DFT results

When the (0001) surface of alpha-quartz GeO2 [P3221] (5.7 Å film) is calculated with DFT (PBEsol), the electron affinity is 6.06 eV.
When a sheet of InGaO2 is calculated with DFT (PBE) (remark: doubtful), the work function is 4.37 eV.
When a neutral Ge monovacancy (V(Ge)) (next to 2 Ge, 4 Si, 4 Ti and 2 W) in WTiSiGe [Pmm2] (32-site supercell, all Δμ = 0 relative to the elemental phases) is calculated with PET-MAD-S 1.6 (machine-learned potential), the formation energy is 1.85 eV.
We ran DFT (PBEsol) on Ru₇Rh₃ [P3m1] and found that its formation energy is 0.00 eV/atom.
We ran r2SCAN+D4 on a freestanding sheet of InGaS₂ [P6₃mc] (3 ML) and found that its hole mass (harmonic mean over directions) is 4.548 m_e.
When Co₂PBr [P6̄m2] is calculated with DFT (PBE), the calculated band gap is 0.00 eV.
When a neutral In vacancy (site 1 of 3) in In3AlO6 [R3] (40-atom cell) is calculated with DFT (PBE), the mean outward shift of the defect site's first shell of neighbours is 0.179 Å and the largest shift of a host atom is 0.389 Å.
We ran DFT (LDA) on ScSbTe₃ [P2/m] and found that its volume is 29.6 Å³/atom.
We ran PBE+D3(BJ) on a freestanding sheet of SnGeS₂Se₂ [Cm] (1 layer thick) and found that its cleavage energy is 0.36 J/m2.
We ran DFT (PBEsol) on Ta5Nb2C7 [C2/m] and found that its lattice constant a is 9.946 Å, its lattice constant b is 4.435 Å, its lattice constant c is 7.038 Å and its β of the conventional cell is 98.11 °.
When Cd₂STe(112̄0) surface [P3m1] (film thickness 8.6 Å) is calculated with DFT (LDA), the ionization energy is 5.74 eV.
We ran revPBE+D3(BJ) on LiCuS [P6₃/mmc] (remark: doubtful: it includes the strain energy of another functional's geometry) and found that its formation energy is -0.78 eV/atom.